Calculated properties

Compound & Space group & Case & Theory & Remark & Result \\
\hline
niobium nitride Nb$_{4}$N$_{3}$ & #139 & vacancy-assisted K migration, on Nb's site, paired with a vacancy of Nb, rich limits set by the pure elements or spontaneous vacancies, ignoring other compounds & RPBE on r²SCAN geometries & the same calculation in r2SCAN missed its lab check; diffusion in real samples may be far faster & diffusion activation energy at the equilibrium vacancy concentration under Nb-rich conditions 4.64 eV; diffusion activation energy at the equilibrium vacancy concentration under N-rich conditions 3.26 eV \\
dissociation of adsorbed H$_{2}$O into adsorbed OH and H on CH$_{2}$CHCH$_{2}$-precovered Ir(111) (2.9 CH$_{2}$CHCH$_{2}$ per nm²) & - & 1.03 nm² cell & r²SCAN+rVV10//rev-vdW-DF2 & the same calculation in rev-vdW-DF2 missed its lab check on clean surfaces' barriers; any barrier to entering the layer is left out & transition-state energy relative to the gas-phase reactant 0.11 eV \\
ferroelectric LiTaO3 & R3c & Fe on Ta's site, with the pure elements as reservoirs & HSE06 hybrid DFT & a hybrid suits this metal reservoir poorly; not checked against measurements & E$_{form}$ (E$_{F}$ at midgap) 6.32 eV; defect charge state q (E$_{F}$ at midgap) -2 e; formation energy at the VBM for charge state +4 4.25 eV; formation energy at the VBM for charge state +3 4.91 eV; formation energy at the VBM for charge state 0 8.70 eV; formation energy at the VBM for charge state -2 11.74 eV \\
amorphous multicomponent oxide with In, Ga and Zn cations in a mole ratio of 2:3:1 & - & 12 non-hydroxyl O atoms (those within 4 Å of the defect) at interstitial H (charge -1; as a hydroxyl; nearest metals Zn at 2.4 Å, Ga at 2.6 Å, In at 2.7 Å, In at 2.8 Å and Ga at 3.0 Å) & r2SCAN meta-GGA & not checked against measurements; a learned potential made the glass; it may ionize in a larger cell; metals trap two of the electrons, and in HSE06 such forms are almost never as stable as charge +1; without the cell's charged background, about 0.2 eV higher per unit of positive charge & average initial-state O 1s core-level binding energy shift relative to the same atoms in the defect-free structure -0.09 eV \\
clean monoclinic ZrO$_{2}$(-111) slab & - & Si atom (bonded to 3 H and N, and to O of the surface) of intact adsorbed SiH3(NiPr2), coverage 0.75 per nm² & HSE06 ΔSCF on r²SCAN+rVV10 geometries & its lab check passed, but had no case like this & Si 2p3/2 core-level binding energy (CLBE, from the surface's pre-adsorption vacuum level, aligned to one measured peak) 105.97 eV \\
trimethylsilylated α-cristobalite SiO$_{2}$(101) (2.4 OSiMe3/nm², 2.4 OH/nm²) & - & surface Si atom (bonded to O and 2 C, and to C of the adsorbate; 1.3 Å below the adsorbate-free surface's top heavy atom) beside reacted NiCp2 (turned into C11H13Ni (with CH3 from the slab, on Si)), coverage 0.61 per nm² & PBEsol ΔSCF on r²SCAN+rVV10 geometries & its lab check passed, but had no case like this; one of several forms of this termination; other products may be lower & Si 2p3/2 core-level binding energy (CLBE, from the surface's pre-adsorption vacuum level, aligned to one measured peak) 105.30 eV; Si 2p3/2 CLS relative to the substrate component -2.28 eV \\
polar Pca2₁ phase of HfO$_{2}$ with 12.5 cat.% Cr and compensating vacancies on 3.12% of O sites & - & stress-free, one quasi-random Hf28Cr4O62 cell, uniform polarization reversal with the polar and spacer layers swapping roles & r²SCAN+rVV10 & not checked against measurements; another path to the same state is lower & energy barrier to polarisation reversal, ΔE$_{b}$ 110.9 meV per formula unit \\
the aqueous oxidation of the Ge-H bond of GeH2(SiH3)-H (a cluster model of SiGe) by H2SO5 & - & 3 further explicit waters, etchant at 1 mol/L, its parts already together, one-step oxidation & B3LYP-D4/C-PCM & this method missed its lab check; B3LYP-D4 and ωB97M-V disagree, so the saddle may be misplaced; ωB97M-V's barriers for Ge and SiGe are far above those from measured etch rates & increase in Gibbs energy at 25 °C across the pair of points setting the barrier in ωB97M-V 95.2 kJ/mol \\
amorphous In-Ga-Zn oxide (In:Ga:Zn = 2:1:3) & - & O atom (bonded to 2 In, 1 Ga and 1 Zn; 2.81 Å from the defect) at an O vacancy with one H 3.6 Å away (charge -1; as H on metal; the missing O was bonded to 1 In, 2 Ga and 1 Zn; the metals nearest to the vacant site are Ga at 1.3 Å, In at 1.7 Å, Zn at 2.7 Å, Ga at 3.1 Å and Zn at 3.3 Å) & LAK on r²SCAN geometries & such values missed their lab check; a learned potential made the glass; metals trap two of the electrons, and in HSE06 such forms are almost never as stable as charge +1 & C_Q(¹⁷O) 2.40 MHz \\
gas-phase reaction SiCl(CH3)3 + SiH3NHSiH3 → Si(CH3)3(N(SiH3)2) + HCl & - & second reactant: a molecular model of an imide bridge; surface modeled: silicon nitride & ωB97X-D3(BJ) & - & entropy of reaction at 298 K and 1 bar -29.7 J/(mol K) \\
wurtzite aluminum nitride & #186 & Sc$_\text{Al}$-H$_\text{i}$ pair, net spin 0 μB at charge +1 and 1 μB at charge 0, in a metastable form at charge +1 & DD-r²SCAN & one charge is never the lowest (negative U) & E(+1/0) - E$_{VBM}$ 4.30 eV; donor ionization energy (+1/0) 2.35 eV \\
Al(dmap)(CH3) adsorbed on Al-terminated NiAl(100) & - & dmap: 1-dimethylamino-2-propoxide & r²SCAN+rVV10//rev-vdW-DF2 & the same calculation in rev-vdW-DF2 missed its lab check; some starts fell apart, so it may be short-lived & ΔE$_{form}$, energy zero set by solid Al and CH$_{4}$, H$_{2}$O, NH$_{3}$ and H$_{2}$ gases 2.27 eV \\